First-principles data

Within DFT (PBEsol), Lu2RhNi3 [R-3m, no. 166] (remark: without LO-TO splitting) is found to have a highest optical phonon frequency at Γ of 296 1/cm. Ag2SnSTe2 [Cmc2_1, no. 36] was studied in PET-OMat-S (machine-learned potential) (remark: without LO-TO splitting), where its highest optical phonon frequency at Γ equals 263 1/cm. SrBi2O6 [P-31m, no. 162] was studied in vdW-DF-cx (remark: without LO-TO splitting), where its highest optical phonon frequency at Γ equals 536 1/cm. CsNaPH [P3m1, no. 156] was studied in WC (remark: without LO-TO splitting), where its highest optical phonon frequency at Γ equals 2138 1/cm.